DFT results

Q: What does LDA give for a (001) film of La$_{4}$GeSb (thickness ≈ 9 Å, indices referred to the ordered cell, Bi substituted for the outermost Sb)?
A: The work function Φ is 3.88 eV.

Task: estimate the r2SCAN result for Hg replacing Al (HgAl) (site 3 of 7) in Al$_{7}$As$_{2}$Sb$_{5}$ (R3m) (1 out of 21).
Answer: length of lattice vector a 4.270 Å, c lattice constant 73.70 Å, average nearest-neighbor distance at the 4-coordinate dopant site 2.727 Å and ΔV/V (per-atom volumes) 0.688 %

Task: estimate the r2SCAN result for InAl$_{3}$Ga$_{4}$As$_{4}$Sb$_{4}$ (Cm).
Answer: ΔE$_{mix}$ vs. P2/m GaAlAsSb and P2/m GaInAsSb 0.950 meV atom⁻¹

Q: What does revM06 give for a neutral Sb-on-In antisite (SbIn) (site 2 of 3) in AlIn$_{3}$As$_{2}$Sb$_{2}$ (P1) (32 atoms per supercell)?
A: The theoretical widest gap in the density of states around E$_{F}$ is 1.601 eV and the theoretical occupied-unoccupied gap is 1.601 eV.

Task: estimate the SevenNet-0 (machine-learned potential) result for a neutral F monovacancy (VF) (4-fold site) in Li$_{2}$RbF$_{3}$ (I4/mmm) (30-atom cell, chemical potentials of the pure elements).
Answer: formation energy 5.59 eV

Task: estimate the PBEsol result for HgGe$_{2}$S$_{2}$ (R-3m) (remark: without LO-TO splitting).
Answer: highest-frequency Γ mode without LO–TO splitting 337 cm-1

Task: estimate the r2SCAN result for WMoNb$_{2}$O$_{10}$ (P-4m2).
Answer: average volume per atom 14.1 Å³/atom

Q: What does r²SCAN+D4 give for N replacing O (NO) in a sheet of ZnSr$_{2}$O$_{2}$I$_{2}$ (1 out of 8) (remark: doubtful: the moment doesn't fit the electron count, so bands are partly filled on this k-mesh)?
A: The total spin magnetic moment of the cell is 0.778 Bohr magnetons and the maximum local spin moment is 0.544 Bohr magnetons.

Task: estimate the HSE06 result for Zn substituting for Fe in Sr3Fe2GaO9 (P-3m1) (1 in 6) (remark: doubtful: it includes the strain energy of another functional's geometry).
Answer: energy of substitution 2.92 eV

Task: estimate the r2SCAN result for the CrMoW (100) surface (P4/nmm) (6.1-Å-thick slab).
Answer: work function Φ 3.95 eV

Q: What does r²SCAN+SOC give for a neutral Zn vacancy (9-fold site) in Ca3Au2Zn9 (C2/m) (28-atom cell, from the pure elements) (remark: doubtful: it includes the strain energy of another functional's geometry)?
A: The formation energy is 0.78 eV.

Q: What does PBEsol give for SnGe$_{4}$Se$_{2}$Te$_{3}$ (R3m)?
A: The E$_{f}$ is -0.18 eV atom⁻¹.

Q: What does PBEsol give for AlGaAsSb (R3m) (remark: without LO-TO splitting)?
A: The highest-frequency Γ mode without LO–TO splitting is 358 cm-1.

Q: What does PBEsol+SOC give for the Al$_{5}$Ni$_{2}$Co$_{2}$Rh (110) surface (P4/mmm) (4.0-Å-thick slab) (remark: doubtful: it includes the strain energy of another functional's geometry)?
A: The surface energy is 2.20 J/m2.

Q: What does HSE12s give for the W$_{4}$Ti$_{3}$ (0001) surface (R-3m) (19.0-Å-thick slab)?
A: The density of electronic states g(E) within roughly 0.2 eV on either side of the Fermi level is 0.491 states/eV per atom.

Task: estimate the r²SCAN+SOC result for Ba substituting for Mg in geikielite (MgTiO3) (R-3) (1 in 14).
Answer: energy of substitution 2.10 eV